DFT results

crystal & symmetry & system & theory & result \\
\hline
Ag2CuAl & Imm2 & on the lattice of Ag2CuIn & WC & density of electronic states g(E) within roughly 0.2 eV on either side of the Fermi level 0.311 states/eV per atom; Fermi-surface average of v$_F$ 11.34 10⁵ m/s \\
Ti$_3$O & Cmmm & - & HSEsol & density of electronic states g(E) within roughly 0.2 eV on either side of the Fermi level 0.389 states/eV per atom; Fermi-surface average of v$_F$ 4.102 10⁵ m/s \\
WVRu$_6$ & P$\bar{6}$m2 & - & r²SCAN+D3(BJ)+SOC & density of electronic states g(E) within roughly 0.2 eV on either side of the Fermi level 1.237 states/eV per atom \\
In$_2$Te & C2/m & - & HLE17 & density of electronic states g(E) within roughly 0.2 eV on either side of the Fermi level 0.344 states/eV per atom \\
β-CoGa & - & at 3 GPa & SG4 & density of electronic states g(E) within roughly 0.2 eV on either side of the Fermi level 0.687 states/eV per atom; Fermi-surface average of v$_F$ 2.683 10⁵ m/s \\
CoTe$_5$ & P2/m & at 3 GPa & HSE06 & density of electronic states g(E) within roughly 0.2 eV on either side of the Fermi level 0.476 states/eV per atom \\
MoCuZn & P4mm & constrained to the MoIrZn lattice & HISS+SOC & density of electronic states g(E) within roughly 0.2 eV on either side of the Fermi level 0.300 states/eV per atom \\
Cu$_3$GaS$_4$ & I$\bar{4}$2m & - & PBEsol & density of electronic states g(E) within roughly 0.2 eV on either side of the Fermi level 0.631 states/eV per atom; G$_{Hill}$ 25.60 GPa; Hill-averaged Young's modulus 70.28 GPa; elastic tensor component C$_{11}$ 108.6 GPa; elastic tensor component C$_{12}$ 84.27 GPa; elastic tensor component C$_{13}$ 81.78 GPa \\
Ag$_2$PdSn & Amm2 & constrained to the Ag$_2$InSn lattice & r2SCAN & density of electronic states g(E) within roughly 0.2 eV on either side of the Fermi level 0.325 states/eV per atom; Fermi-surface average of v$_F$ 6.326 10⁵ m/s \\
ZrIrCu & Cmcm & at 20 GPa & PBEsol & density of electronic states g(E) within roughly 0.2 eV on either side of the Fermi level 0.552 states/eV per atom \\
PdPt & C2/m & - & r2SCAN & density of electronic states g(E) within roughly 0.2 eV on either side of the Fermi level 1.835 states/eV per atom; Fermi-surface average of v$_F$ 2.972 10⁵ m/s \\
YTi$_2$Ge$_2$ & I4/mmm & - & mBEEF & density of electronic states g(E) within roughly 0.2 eV on either side of the Fermi level 0.871 states/eV per atom \\
MgSiSb$_2$ & Cm & - & BEEF-vdW & density of electronic states g(E) within roughly 0.2 eV on either side of the Fermi level 0.113 states/eV per atom \\
PdIn$_2$ & I4/mcm & (100)-plane biaxial strain: -1.6% & MS0 & density of electronic states g(E) within roughly 0.2 eV on either side of the Fermi level 0.370 states/eV per atom \\
ZrAl$_2$Ga & P4/mmm & - & HSE12s & density of electronic states g(E) within roughly 0.2 eV on either side of the Fermi level 0.420 states/eV per atom; Fermi-surface average of v$_F$ 7.579 10⁵ m/s \\
Sr$_3$CaGa$_2$ & P4/mmm & - & PBEsol & density of electronic states g(E) within roughly 0.2 eV on either side of the Fermi level 0.803 states/eV per atom; G$_{Hill}$ 16.26 GPa; Hill-averaged Young's modulus 39.53 GPa; elastic tensor component C$_{11}$ 45.86 GPa; elastic tensor component C$_{12}$ 13.99 GPa; elastic tensor component C$_{13}$ 15.84 GPa \\